Benchmark for SmPdP (P63/mmc)

Lattice constant a. Calculations give 4.129 Å with DFT-PBEsol. Experiment gives 4.198 Å (Ni2In type).

Lattice constant c. Calculations give 7.921 Å with DFT-PBEsol. Measurements give 7.576 Å (Ni2In type).